{"compound": "ZnZr₂N", "space_group": "Cmcm, no. 63", "method": "r²SCAN+rVV10", "E_f [eV atom⁻¹]": -1.2}
{"compound": "Ga₃CuAs₂Te₂", "space_group": "P-4m2, no. 115", "method": "r²SCAN+rVV10", "cell volume per atom [Å³/atom]": 25}
{"compound": "GdAlGeH", "space_group": "P3m1", "method": "DFT (r2SCAN)", "absolute H-induced volumetric strain relative to the emptied crystal [%]": 5.0}
{"compound": "K2Na2TeO5", "space_group": "C2", "system": "start: HSE06", "method": "derived from G0W0 from HSE06", "E_g(G0W0) − E_g(HSE06) [eV]": 1.68}
{"compound": "Hf₃Sc₄O₁₂", "space_group": "P-1, no. 2", "method": "DFT (PBE)", "cell volume per atom [Å³/atom]": 12}
{"compound": "NaPtZn2", "space_group": "Fm-3m", "method": "DFT (r2SCAN)", "calculated E_g [eV]": 0.0}
{"compound": "TiZrSrO₅", "space_group": "Pmn2₁, no. 31", "method": "DFT (r2SCAN)", "bulk modulus B [GPa]": 139}
{"compound": "Mn₇Pr₈O₂₄", "space_group": "P-1, no. 2", "method": "r²SCAN+U", "remark": "4f moments left out", "max. atomic moment [Bohr magnetons]": 3.38, "μ_0M [T]": 0.63, "modulus of the electron spin polarization P(E_F) [%]": 100, "FM stabilisation energy against the most favourable competing order [meV per magnetic atom]": 35}
{"compound": "TlRbBr₃", "space_group": "C2/m, no. 12", "method": "r²SCAN+rVV10", "E_f [eV atom⁻¹]": -1.1}
{"compound": "ZrCaO₃", "space_group": "R-3, no. 148", "method": "hybrid DFT (HSE06)", "magnetic moment per atom [μB/atom]": 0.0}
{"compound": "Ca₂Tl₂O₅", "space_group": "Cmc2₁, no. 36", "method": "DFT (r2SCAN)", "magnetic moment per atom [μB/atom]": 0.0}
{"compound": "Cs3Ta2Te6", "space_group": "C222", "method": "DFT (r2SCAN)", "electronic DOS at the Fermi energy normalised by its emptier-side mean": 0.29, "average electronic DOS on the emptier side of E_F [per eV per atom]": 0.46}
{"compound": "TlMn2OF7", "space_group": "Imm2", "method": "r²SCAN+U", "cell volume per atom [Å³/atom]": 13}
{"compound": "CdCsSbTe₂S", "space_group": "Cmc2₁, no. 36", "method": "DFT (r2SCAN)", "magnetic moment per atom [μB/atom]": 0.0}
{"compound": "Mg₄N₂S", "space_group": "P2/m, no. 10", "method": "DFT (r2SCAN)", "volumetric mass density [g/cm^3]": 2.43, "formation energy ΔE_cp relative to the most competing phases [meV per atom]": 166, "atomization energy per atom [eV atom⁻¹]": 3.74}
{"compound": "SrPbHgWO6", "space_group": "R3", "method": "DFT (r2SCAN)", "E_f [eV atom⁻¹]": -2.0}